DFT results

mBJ predicts that ordered ZnS0.6Se0.4 (R3m, no. 160) (uniaxial [0001] strain of -1.5%) has a theoretical direct band gap of 3.036 eV. r²SCAN predicts that SnSiGeO6 (P1, no. 1) ((010) plane strained biaxially by +1.6%) has a volume per atom of 14.6 Å³/atom.